SiO<sub>2</sub> in I4<sub>1</sub>/amd, no. 141 by HSE06@PBE => theoretical E<sub>gap</sub> 7.84 eV [experimental value: SiO2 (phase not stated): band gap = 9.0 eV (300 K)]